Task: estimate the r2SCAN result for the BeGeP2 (110) surface (I-42d).
Answer: surface energy γ 1.12 J/m^2

Task: estimate the r2SCAN+DMFT at 600 K with a fixed double counting, paramagnetic result for GaCo5Mn6 (Pmmm) (double counting: fixed, bands: r2scan, kelvin: 600).
Answer: DMFT gap in the paramagnetic phase 0.0 eV, largest screened local moment along one axis from paramagnetic DMFT 3.33 Bohr magnetons and largest equal-time local moment ⟨m_z²⟩^(1/2) from dynamical mean-field theory (DMFT) 3.54 Bohr magnetons

Q: What does r2SCAN give for the Ti2Ca2SrO7 (100) surface (I4/mmm)?
A: The surface energy γ is 1.12 J/m^2.

Q: What does PBEsol+DMFT at 600 K with a fixed double counting, paramagnetic give for Ga3Mn5Ge2 (Cmcm)?
A: The DMFT gap in the paramagnetic phase is 0.0 eV, the largest equal-time local moment ⟨m_z²⟩^(1/2) from dynamical mean-field theory (DMFT) is 3.32 Bohr magnetons and the largest screened local moment along one axis from paramagnetic DMFT is 3.04 Bohr magnetons.

Task: estimate the r2SCAN+rVV10 result for PtAgBi2 (P-3m1).
Answer: shear modulus G 24 GPa and Young's modulus 65 GPa

Q: What does r2SCAN+rVV10 give for SrSbF5 (Pbcm)?
A: The calculated bandgap is 5.22 eV.

Q: What does PBEsol give for NbTi2Si (P42/n)?
A: The incompressibility is 155 GPa.

Q: What does r2SCAN+rVV10 give for the (102) surface of C11H15BF2 (P-1)?
A: The surface energy γ is 0.14 J/m^2.